DFT results

wurtzite AlN in P63mc, Sb on N's site, charge +1, spin 1/2, about C3v symmetry, nucleus: Al with 3 N at 1.86 to 1.87 Å and 1 Sb at 2.39 Å, 2.39 Å from the atom with the most spin, mean of 3 alike by DD-PBE0 on HSE06 geometries => ²⁷Al quadrupolar coupling constant 6.97 MHz, ∫(ρ↑ − ρ↓) dV over the atom's Voronoi cell 0.018 electrons
corundum (Al₂O₃), (Ga_Al + Zn_Al) complex, charge +1, spin 1, about C1 symmetry, nucleus: Al with 6 O at 1.83 to 1.99 Å, 1.89 Å from the atom with the most spin by PBEsol on HSE06 geometries (remark: HSE06, which gave the structure, may spread the hole too far) => ²⁷Al quadrupolar coupling constant -2.27 MHz, ∫(ρ↑ − ρ↓) dV over the atom's Voronoi cell -0.003 electrons